Calculated properties

rev-vdW-DF2 gives CH3CH2OH on Ir(111) with 2.5 Me-amd nm⁻² preadsorbed (1.61 nm² cell, Me-amd: N,N'-dimethylacetamidinate) a net Bader charge on the adsorbate of -0.08 e, a work function change on adsorption of 0.16 eV and a highest harmonic wavenumber of the adsorbate of 3337 cm-1.